With rev-vdW-DF2//r2SCAN+rVV10, we obtain for the reaction C4H10O3P* + H2O → BuPO3H2 + OH* at a full inhibitor layer of butylphosphonic acid (bound by BuPO3H2 → PC4H10O3* + ½ H2; 5.6 per nm²) on clean TiN(100) (lateral cell area: 1.78 nm²) (remark: r2SCAN+rVV10 missed its lab check on layers' densities and losses) a reaction energy (from the separated reactants to the adsorbed products) of 1.18 eV, a reaction energy (from the separated reactants to the separated products) of 1.85 eV and a desorption energy of the gaseous product of 0.66 eV.

Calculations on the reaction MoOF4 → MoF4* + O* at a full inhibitor layer of aniline (bound by aniline → C6H6N* + ½ H2; 2.7 per nm²), less one molecule per cell, on bare W(110) surface (lateral cell area: 1.48 nm²) with rev-vdW-DF2//r2SCAN+rVV10 (remark: not checked against measurements) yield a reaction energy (from the separated reactants to the adsorbed products) of -4.15 eV.

With rev-vdW-DF2//r2SCAN+rVV10, we obtain for the reaction Ru(dmpd)* + H2 → RuH* + Hdmpd on amorphous MoO3 with 4.1 OH per nm² (a model of molybdenum's native oxide), carrying the product of O-H* + Ru(dmpd)2 → O-Ru(dmpd)* + Hdmpd (lateral cell area: 1.46 nm²) (remark: not checked against measurements; its electronic state is in doubt; one patch of a glass that a learned potential made; the precursor's own reaction is doubtful) a reaction energy (from the separated reactants to the separated products) of 1.98 eV.

Calculations on the reaction [C4H9O3P]H* + Hf(NMe2)4 → [C4H9O3P]Hf(NMe2)3* + HNMe2 (Hf(NMe2)4 = tetrakis(dimethylamido)hafnium) at a full inhibitor layer of butylphosphonic acid (bound by BuPO3H2 + OH* → PC4H10O3* + H2O; 1.4 per nm²) on amorphous WO3 with 4.1 OH per nm² (a model of tungsten's native oxide) (1.46 nm² cell) with rev-vdW-DF2//r2SCAN+rVV10 (remark: not checked against measurements; may be too low, as electrons probably enter the slab's coarsely sampled conduction band; one patch of a glass that a learned potential made) yield a reaction energy (from the separated reactants to the adsorbed products) of -2.00 eV and a reaction energy (from the separated reactants to the separated products) of -1.36 eV.

Calculations on the reaction O-H* + MoOCl4 → O-MoOCl3* + HCl on amorphous HfO2 with 6.7 OH/nm² (lateral cell area: 1.19 nm²) with r2SCAN+rVV10 (remark: not checked against measurements; one patch of a glass that a learned potential made) yield a reaction energy (from the separated reactants to the separated products) of -1.53 eV.

Calculations on the reaction SiMe2(NMe2)2 → SiMe2(NMe2)* + NMe2* (SiMe2(NMe2)2 = bis(dimethylamino)dimethylsilane) on wurtzite CoO(0001) with 5.7 bridging OH per nm² (a model of native cobalt oxide) (lateral cell area: 1.40 nm²) with optB88-vdW//r2SCAN+rVV10 (remark: not checked against measurements; this method nearly closes the oxide's gap) yield a reaction energy (from the separated reactants to the adsorbed products) of -1.44 eV.

Calculations on the reaction Si(NCO)4 → SiC4N4O4(CH3)* (in which the surface's Si-C bond parts, with what it took from the surface in brackets) on methylated amorphous SiO2 with 2.8 × 10¹⁴ Si-CH3/cm² and 1.4 × 10¹⁴ OH/cm² (SiOCH model) (lateral cell area: 1.45 nm²) with optB88-vdW//r2SCAN+rVV10 (remark: not checked against measurements; one patch of a glass that a learned potential made; the slab may have a lower form) yield a reaction energy (from the separated reactants to the adsorbed products) of -1.22 eV.

With rev-vdW-DF2//r2SCAN+rVV10, we obtain for the reaction Si-H* + Si3H8 → Si-SiH3* + SiH3(SiH3) on Si(110):H with one Si–H bond per top-layer atom (lateral cell area: 1.25 nm²) (remark: not checked against measurements) a reaction energy (from the separated reactants to the adsorbed products) of -0.36 eV, a reaction energy (from the separated reactants to the separated products) of -0.16 eV and a desorption energy of the gaseous product of 0.20 eV.

With r2SCAN+rVV10, we obtain for the reaction HfCl4 → HfCl3* + Cl* at a full inhibitor layer of 1,3-diisopropylimidazol-2-ylidene (bound by IiPr → IiPr*; 1.3 per nm²) on bare Cu(111) surface (lateral cell area: 1.48 nm²) (remark: not checked against measurements) a reaction energy (from the separated reactants to the adsorbed products) of -1.13 eV.

Calculations on the reaction CoCp2 → C10H9Co* + H* (by C-H scission; CoCp2 = bis(cyclopentadienyl)cobalt) on bare Mo(110) surface (lateral cell area: 1.12 nm²) with optB88-vdW//r2SCAN+rVV10 (remark: not checked against measurements) yield a reaction energy (from the separated reactants to the adsorbed products, with the surface annealed) of -4.45 eV.

With optB88-vdW//r2SCAN+rVV10, we obtain for the reaction Ru(PhEt)(Et-chd) → C16H21Ru* + H* (by C-H scission, with further changes of bonds; Ru(PhEt)(Et-chd) = (1-ethyl-1,4-cyclohexadiene)(ethylbenzene)ruthenium) on clean TiSi2(001) with the C54 structure (lateral cell area: 1.57 nm²) (remark: not checked against measurements; other bonds change too; the slab has a lower form) a reaction energy (from the separated reactants to the adsorbed products) of -2.91 eV.

Calculations on the reaction Ru(tmm)(CO)3 → C7H5O3Ru* + H* (by C-H scission; Ru(tmm)(CO)3 = tricarbonyl(trimethylenemethane)ruthenium) at a full inhibitor layer of 1-octanethiol (bound by OctSH → C8H17S* + ½ H2; 5.7 per nm²), less one molecule per cell, on bare Ru(0001) surface (lateral cell area: 1.57 nm²) with optB88-vdW//r2SCAN+rVV10 (remark: not checked against measurements; the inhibitors move aside, over an unknown barrier; the reference layer relaxed to a lower form) yield a reaction energy (from the separated reactants to the adsorbed products) of 0.45 eV.

Calculations on the reaction C4H9S* → C4H9* + S* at a full inhibitor layer of butanethiol (bound by BuSH → C4H9S* + ½ H2; 5.7 per nm²) on bare Ir(111) (1.59 nm² cell) with r2SCAN+rVV10 (remark: this method missed its lab check on layers' densities and losses; the products may lie far above their lowest places) yield a reaction energy (to the adsorbed products) of 0.11 eV.

With r2SCAN+rVV10, we obtain for the reaction C2H3O2* → CH3* + CO2 at a full inhibitor layer of acetic acid (bound by AcOH + OH* → C2H3O2* + H2O; 3.8 per nm²) on disordered RuO2 adlayer on Ru(0001) with surface OH coverage of 3.8 per nm² (model of native RuOx on Ru) (lateral cell area: 1.57 nm²) (remark: this method missed its lab check on layers' densities and losses; one patch of a glass that a learned potential made) a reaction energy (to the adsorbed products) of 1.39 eV, a reaction energy (to the separated products) of 2.10 eV and a desorption energy of the gaseous product of 0.71 eV.

With r2SCAN+rVV10, we obtain for the reaction C5H7O2* + H2O → Hacac + OH* at a full inhibitor layer of acetylacetone (enol) (bound by Hacac + OH* → C5H7O2* + H2O; 3.6 per nm²) on amorphous Al2O3 with 7.2 OH per nm² (1.11 nm² cell) (remark: this method missed its lab check on layers' densities and losses; one patch of a glass that a learned potential made; the gaseous product is hardly bound there; the slab has a lower form) a reaction energy (from the separated reactants to the adsorbed products) of 0.32 eV.

Calculations on the reaction [C6H5O]* + Ru(tmm)(CO)3 → [C6H5O]Ru(tmm)(CO)2* + CO (Ru(tmm)(CO)3 = tricarbonyl(trimethylenemethane)ruthenium) at a full inhibitor layer of phenol (bound by phenol → C6H5O* + H*; 1.7 per nm²) on amorphous Si3N4 film surface with NH2 and NH site densities of 4.3 and 4.3 nm⁻², respectively (lateral cell area: 1.16 nm²) with HSE06-D3(BJ)//r2SCAN+rVV10 (remark: not checked against measurements; a product has no bond to the surface, and might desorb; its edge-sharing tetrahedra may be unusually reactive; one patch of a glass that a learned potential made; the slab has a lower form) yield a reaction energy (from the separated reactants to the adsorbed products) of 0.84 eV and a reaction energy (from the separated reactants to the separated products) of 1.04 eV.

Calculations on the reaction Ge-H* + SiH3Cl → Ge-SiH3* + HCl on Si0.5Ge0.5(100)-(2×1) slab with one H adsorbed on each atom of the surface dimers (lateral cell area: 1.22 nm²) with rev-vdW-DF2//r2SCAN+rVV10 (remark: not checked against measurements; one random arrangement of the alloy) yield a reaction energy (from the separated reactants to the adsorbed products) of 0.29 eV, a reaction energy (from the separated reactants to the separated products) of 0.43 eV and a desorption energy of the gaseous product of 0.14 eV.